We ran DFT-LDA on SbTaC2 (P3m1) (remark: doubtful: it includes the strain energy of another functional's geometry) and found that its formation enthalpy is 0.68 eV atom⁻¹. When TiNbMo₂ (C2/m) (shear strain of +3% between the [001] and [010] directions) is calculated with GGA-PBE, the average nearest-neighbor distance ⟨dNN⟩ is 2.702 Å, the minimum first-shell coordination distance d_min of Ti is 2.702 Å and the maximum first-shell bond length around titanium is 3.247 Å.